Crystal & Space group & System & Theory & Remark & Result \\
\hline
K2PtF6 & Fm-3m & - & TASK & doubtful & hole mass (harmonic mean over directions) 4.532 m_e \\
K6B2AsP3 & #1 & - & HSE06 & - & calculated smallest direct gap 2.547 eV \\
GaScInN3 & P2/m & - & r²SCAN & - & hole mass (harmonic mean over directions) 0.468 m_e \\
TiFe4Pd & #216 & - & PBEsol & doubtful & formation energy -0.2 eV/atom \\
CaNiSn2Ge & #107 & - & r2SCAN+rVV10 & - & volume 21 Å³/atom \\
Sc2CrN3 & #139 & - & HSE06 & not the ground state & formation energy -1.6 eV/atom \\
Mg2Co3Ga & R-3m & +2% biaxial strain in the (0001) plane, other dimensions held & HSE06 & - & magnetic moment 1.0 μB/atom \\
Ga5AlP6 & #21 & - & LDA & doubtful: it includes the strain energy of another functional's geometry & formation energy -0.4 eV/atom \\
Sn3Si7 & I-4m2 & -0.5% biaxial strain in the (001) plane & GFN1-xTB (tight binding) & without LO-TO splitting & highest zone-center phonon 440 cm-1 \\
Mg2Si & Fm-3m & -3.6% uniaxial strain along [001] & PBEsol & - & energy relative to the unstrained cell 9.823 meV/atom; uniaxial stress, positive in tension -4.145 GPa \\
ZnPbSn2P3Sb & P1 & - & BEEF-vdW & - & volume 29 Å³/atom \\
CsRbK2I4 & #10 & - & HSE06 & - & lowest optical phonon at the zone centre (negative if imaginary) 26.13 cm⁻¹ \\
CdSnN2 & I-42d & on the lattice of CdGeN2 & PBEsol & - & calculated band gap 0.0 eV \\
SrPbF6 & R-3m & on the lattice of SrGeF6 & PBEsol & - & lowest optical phonon at the zone centre (negative if imaginary) -139.3 cm⁻¹ \\
B2CTe & #122 & at 5 GPa & r²SCAN & - & lattice constant a 4.542 Å; lattice constant c 8.693 Å; density 5.973 g/cm³; mean distance to the nearest neighbour 1.838 Å; mean distance from the Te site to its 4 nearest neighbours 2.273 Å \\
Ni3Sn4 & C2/m & at 10 GPa & r²SCAN & - & lowest optical phonon at the zone centre (negative if imaginary) 106.6 cm⁻¹ \\
MoTiSe4 & #187 & - & rVV10 & - & volume 22 Å³/atom \\
SrGaTaO5 & #15 & - & SevenNet-l3i5 (machine-learned potential) & without LO-TO splitting & highest zone-center phonon 862 cm-1 \\
In2SnPb & I-4m2 & +2% uniaxial strain along [010] & PBEsol & doubtful & mean Fermi velocity 9.796 10⁵ m/s \\
Cd2HgZn3Te6 & #156 & - & optB86b-vdW & - & calculated smallest direct gap 0.300 eV \\
B2NAs & #115 & - & PBEsol & - & volume 9 Å³/atom \\
ZnGa2Se4 & #111 & - & HSE06 & - & formation energy -0.8 eV/atom \\
Hf4ZnO2S & P-6m2 & - & HSE06 & - & calculated band gap 0.0 eV \\
BaAlP2O8 & P-3m1 & - & r²SCAN & without LO-TO splitting & highest zone-center phonon 1087 cm-1 \\